First-principles data

1. Al2V6Ti (C2/m, No. 12): DFT (r2SCAN) elastic constant C44 67.6 GPa, elastic constant C55 51.8 GPa, elastic constant C66 74.4 GPa, elastic constant C15 6.7 GPa, elastic constant C25 -23.2 GPa, elastic constant C35 15.9 GPa
2. BaZn2 (Imma): DFT (r2SCAN) elastic constant C11 49.4 GPa, elastic constant C12 16.7 GPa, elastic constant C13 22.1 GPa, elastic constant C22 65.8 GPa, elastic constant C23 26.1 GPa, elastic constant C33 41.5 GPa